First-principles data

Q: What does r2SCAN meta-GGA give for an In atom (bonded to 5 O; 3.92 Å from the defect) at an O vacancy holding one H (charge +1; as H on metal; the missing O was bonded to 2 In and 1 Zn; nearest metals Zn at 1.8 Å, In at 2.1 Å, In at 2.1 Å, Ga at 3.3 Å and Zn at 3.5 Å) in InGaZnO<sub>4</sub> (amorphous, quench rate = 3 K/ps) (remark: not checked against measurements; a learned potential made the glass; without the cell's charged background, about 0.2 eV higher per unit of positive charge; with the core hole its sign may differ)?
A: The In 1s binding energy shift in the initial-state approximation, relative to the In mean in the pristine film is -0.06 eV and the initial-state contribution to the In 1s binding energy shift, referenced to the same atom with no defect present is 0.17 eV.

Task: estimate the scalar-relativistic r2SCAN result for an isolated pair of neutral Ti and Fe atoms (lowest electronic state found).
Answer: energy difference ΔE between the second-lowest and lowest electronic configurations found at a separation of 0.2 Å 0.94 eV, energy difference ΔE between the second-lowest and lowest electronic configurations found at a separation of 0.35 Å 0.43 eV, energy difference ΔE between the second-lowest and lowest electronic configurations found at a separation of 0.4 Å 0.61 eV, energy difference ΔE between the second-lowest and lowest electronic configurations found at a separation of 0.45 Å 0.33 eV, energy difference ΔE between the second-lowest and lowest electronic configurations found at a separation of 0.5 Å 0.58 eV and energy difference ΔE between the second-lowest and lowest electronic configurations found at a separation of 1.2 Å 0.99 eV

Q: What does r2SCAN on HSE06 geometries give for Se<sub>O</sub> in α-quartz silicon(IV) oxide in P3<sub>2</sub>21 (charge -1, spin 1/2, about C1 symmetry, nucleus: O with 2 Si at 1.59 to 1.67 Å, 1.67 Å from the atom with the most spin) (remark: this charge is never the stable one; in a test radical the isotropic part was over 25% off the all-electron value)?
A: The ¹⁷O isotropic hyperfine coupling constant is -20.3 MHz and the anisotropic ¹⁷O hyperfine coupling constant b (A∥ = a + 2b) is -2.39 MHz.

Task: estimate the DD-r2SCAN result for Ti on Hf's site next to interstitial O in monoclinic HfO2 in P21/c (in its lowest form at each charge) (remark: the supercell may bias an open shell's anisotropy; not checked against measurements).
Answer: lowest eigenvalue of the elastic dipole tensor in charge state +1, with the Fermi level at the VBM (positive for lattice expansion) -8.5 eV, elastic dipole tensor, middle principal component, q = +1, E<sub>F</sub> at VBM, positive if the defect expands the lattice 5.0 eV and P<sub>1</sub> in the +1 charge state for E<sub>F</sub> = E<sub>v</sub> (elastic dipole principal values ordered P<sub>1</sub> ≥ P<sub>2</sub> ≥ P<sub>3</sub>, positive for dilatation of the crystal) 7.7 eV

Task: estimate the harmonic transition-state theory on rev-vdW-DF2 result for cleavage of H from the cyclic adsorbate cyclo[C(C(CH<sub>2</sub>)<sub>2</sub>)CH(O)CHC(CH<sub>2</sub>)CHCH]*, leaving cyclo[C(C(CH<sub>2</sub>)<sub>2</sub>)CH(O)CHC(CH)CHCH]* and H*, on Ru(0001) (remark: this method missed its lab check on barriers).
Answer: log₁₀ of the forward rate constant k<sub>f</sub> (s⁻¹) at 200 °C 3.9, log₁₀ of the forward rate constant k<sub>f</sub> (s⁻¹) at 300 °C 5.5, log₁₀ of the forward rate constant k<sub>f</sub> (s⁻¹) at 400 °C 6.7 and base-10 logarithm of the per-site reverse rate constant in s⁻¹ at 300 °C and unit coverages 7.8

Q: What does ωB97X-D3(BJ) give for gaseous RhCp(CO)(py)⁺ (doublet, cation of: carbonyl(cyclopentadienyl)(pyridine)rhodium)?
A: The E<sub>ZPE</sub> is 5.051 eV.

Q: What does r2SCAN+rVV10 give for an MFM capacitor at 0 V (ferroelectric: Pca21 Hf<sub>0.5</sub>Zr<sub>0.5</sub>O<sub>2</sub> (111), both electrodes: Cr (111)) (6 cation planes thick, ordered alloy, bcc Cr strained to fit the film, abrupt single-domain model, polarization counted from cubic fluorite, planes counted from the interface that the polarization points away from) (remark: not checked against measurements; the electrode is strained by up to 6.0%)?
A: The Fermi-level density of states of cation layer 1 is 0.080 per eV per cation, the Fermi-level density of states of cation layer 2 is 0.0045 per eV per cation, the Fermi-level density of states of cation layer 3 is 0.00025 per eV per cation, the Fermi-level density of states of cation layer 4 is 0.00036 per eV per cation, the Fermi-level density of states of cation layer 5 is 0.0054 per eV per cation and the Fermi-level density of states of cation layer 6 is 0.12 per eV per cation.

Q: What does ωB97M-V//ωB97X-D3(BJ) give for the gas-phase dissociative ionization e⁻ + AlH2Me → AlH2⁺ + CH3 + 2 e⁻ (remark: not checked against measurements)?
A: The thermochemical threshold at 0 K is 10.56 eV.

Task: estimate the optB88-vdW//rev-vdW-DF2 result for the elementary step Ir(CH<sub>2</sub>CCH<sub>2</sub>)* + * → Ir* + CH<sub>2</sub>CCH<sub>2</sub>* on Ir(111) (remark: the same calculation in rev-vdW-DF2 missed its lab check).
Answer: barrier height from the adsorbed reactant to the transition state 0.56 eV

Task: estimate the r2SCAN+rVV10 result for CH<sub>3</sub>F on H-terminated Si(111), all top-layer Si dangling bonds capped by H (associative (non-dissociative) adsorption at 0.87 nm⁻²).
Answer: shortest nonbonded F···H distance between adsorbate F and surface H 2.67 Å, largest change in C-F bond length on adsorption 0.005 Å and largest change in C-H bond length on adsorption -0.001 Å

Task: estimate the r2SCAN meta-GGA result for H_i defect in amorphous In-Ga-Zn oxide, cation ratio In:Ga:Zn = 3:1:2 (0 charge state, H–Zn and H–In bond lengths 1.84 and 2.31 Å, shortest H···O distance 2.17 Å) (remark: a learned potential made the glass).
Answer: net atomic charge of H from Bader analysis -0.12 e

Task: estimate the DFT-LDA result for the perovskite phase of SrTiO<sub>3</sub> (coherent (110) epilayer on SrIrO<sub>3</sub> substrate, SG Cc) (remark: not checked against measurements).
Answer: strain energy relative to the unstrained cell 12.9 meV per formula unit, average in-plane stress (tensile positive) 3.4 GPa and biaxial misfit strain (+ tensile, − compressive) 1.05 %